Calculated properties

Task: estimate the r2SCAN+rVV10 result for TlSbSe₂ (space group No. 12).
Answer: crystal density 7.12 g/cc, signed distance to the hull of all other phases (positive above) -20 meV per atom and cohesive energy 3.02 eV/atom

Task: estimate the r2SCAN+rVV10 result for Zr2CuSb3 (space group P-4m2).
Answer: crystal density 7.72 g/cc, signed distance to the hull of all other phases (positive above) 70 meV per atom, cohesive energy 4.63 eV/atom and total DOS at the Fermi energy 0.46 per eV per atom